Computed values

Ga$_6$Cu$_8$Ni (R$\bar{3}$)
functional: DFT (PBEsol)
remark: without LO-TO splitting
top optical phonon: 253 cm-1

Ni6In2N (Fm-3m)
functional: DFT (PBEsol)
remark: without LO-TO splitting
top optical phonon: 566 cm-1

SrNiTeO6 (P312)
functional: SevenNet-0 (machine-learned potential)
remark: without LO-TO splitting
top optical phonon: 623 cm-1

ZnInF6 (R-3)
functional: DFT (PBEsol)
remark: without LO-TO splitting
top optical phonon: 537 cm-1

YSiO (R$\bar{3}$m)
functional: MACE-MPA-0 (machine-learned potential)
remark: without LO-TO splitting
top optical phonon: 361 cm-1

ScRuIn (I4mm)
functional: DFT (PBEsol)
remark: without LO-TO splitting
top optical phonon: 280 cm-1

Bi$_2$Zr$_6$Mg (P$\bar{6}$2m)
functional: SevenNet-0 (machine-learned potential)
remark: without LO-TO splitting
top optical phonon: 319 cm-1

AuRbCsP (Ama2)
functional: DFT (PBEsol)
remark: without LO-TO splitting
top optical phonon: 305 cm-1

Sn$_3$Pd$_2$Ca$_3$ (C2/m)
functional: DFT (r2SCAN)
remark: without LO-TO splitting
top optical phonon: 219 cm-1

CaFeC (P4/nmm)
functional: MACE-MPA-0 (machine-learned potential)
remark: without LO-TO splitting
top optical phonon: 510 cm-1

Mo$_4$TaTi (Cmmm)
functional: EAM (force field)
remark: without LO-TO splitting
top optical phonon: 283 cm-1

Ba$_4$SbTe$_2$Cl (I4/mmm)
functional: DFT (PBEsol)
remark: without LO-TO splitting
top optical phonon: 113 cm-1

Al$_3$Cu$_2$NiZr$_3$ (P$\bar{6}$2m)
functional: SevenNet-l3i5 (machine-learned potential)
remark: without LO-TO splitting
top optical phonon: 312 cm-1

Ni$_2$PtCo$_3$ (C2/m)
functional: DFT (PBEsol)
remark: without LO-TO splitting
top optical phonon: 287 cm-1

Zn$_3$NiPt (C2/c)
functional: MACE-MPA-0 (machine-learned potential)
remark: without LO-TO splitting
top optical phonon: 216 cm-1

NaKCsP (P$\bar{3}$m1)
functional: DFT (PBEsol)
remark: without LO-TO splitting
top optical phonon: 182 cm-1

Ir$_8$Mg (I4/mmm)
functional: DFT (PBEsol)
remark: without LO-TO splitting
top optical phonon: 345 cm-1

MoW$_2$TaP$_4$ (P$\bar{6}$m2)
functional: DFT (PBEsol)
remark: without LO-TO splitting
top optical phonon: 448 cm-1

RhScLaSi$_2$ (I$\bar{4}$m2)
functional: MACE-MPA-0 (machine-learned potential)
remark: without LO-TO splitting
top optical phonon: 342 cm-1

Al$_2$CuPtTi$_2$ (P$\bar{6}$m2)
functional: DFT (PBEsol)
remark: without LO-TO splitting
top optical phonon: 361 cm-1

NbZr$_2$HfN$_4$ (R$\bar{3}$m)
functional: DFT (PBEsol)
remark: without LO-TO splitting
top optical phonon: 533 cm-1

CuCo$_2$Hf$_3$ (P4/mmm)
functional: DFT (PBEsol)
remark: without LO-TO splitting
top optical phonon: 191 cm-1

Ga$_2$IrLa$_5$ (Pbam)
functional: DFT (PBEsol)
remark: without LO-TO splitting
top optical phonon: 141 cm-1

Bi$_2$KRbO$_4$ (C2)
functional: SevenNet-0 (machine-learned potential)
remark: without LO-TO splitting
top optical phonon: 527 cm-1

Tl2CdGeS4 (I-42m)
functional: PET-MAD-S 1.6 (machine-learned potential)
remark: without LO-TO splitting
top optical phonon: 370 cm-1

La2Ni2Ag (P4/mbm)
functional: SevenNet-0 (machine-learned potential)
remark: without LO-TO splitting
top optical phonon: 138 cm-1

Al$_3$ZnLa$_3$Si$_2$ (P$\bar{6}$2m)
functional: SevenNet-l3i5 (machine-learned potential)
remark: without LO-TO splitting
top optical phonon: 225 cm-1

AgCo$_3$ (P$\bar{6}$m2)
functional: DFT (PBEsol)
remark: without LO-TO splitting
top optical phonon: 307 cm-1

SnZnTi$_2$ (I4/mmm)
functional: DFT (PBEsol)
remark: without LO-TO splitting
top optical phonon: 264 cm-1

MgCa$_2$S$_3$ (Immm)
functional: PET-OMat-S+D3(BJ) (machine-learned potential)
remark: without LO-TO splitting
top optical phonon: 293 cm-1

RhCo5Ni2 (Pmmn)
functional: DFT (PBEsol)
remark: without LO-TO splitting
top optical phonon: 297 cm-1

Zr3RuO (Cmcm)
functional: DFT (PBEsol)
remark: without LO-TO splitting
top optical phonon: 407 cm-1